trigonal Nb$_2$WSi$_3$C$_6$ [No. 156], Sn at the C position (site 1 of 6), 1 in every 24 substituted by HSE => substitutional energy 6.58 eV